DFT results

According to vdW-DF-C09, lead tetroxide (Pb₃O₄) (space group P4₂/mbc, tetragonal) has a computed maximum gap around the Fermi energy of 1.007 eV and a computed gap between the highest occupied and lowest unoccupied levels of 1.007 eV. In the lab, Pb3O4 (P42/mbc) shows a band gap of 2.14 eV (red lead).

At the DFT-PBEsol level, the (110) NiCo₂Mo₂ surface (space group I4/mmm, tetragonal) (5.5 Å film) shows a γ_surf of 3.0 J/m².

At the SCAN level, silver(I) perrhenate (AgReO₄) (space group I4₁/a, tetragonal) (remark: doubtful: it includes the strain energy of another functional's geometry) shows a ΔHf of -1.3 eV atom⁻¹. In experiments on it, the formation enthalpy is -736.38 kJ/mol.

At the DFT-PBEsol level, WMoO6 (space group P4cc) shows a volume per atom of 13 Å^3/atom.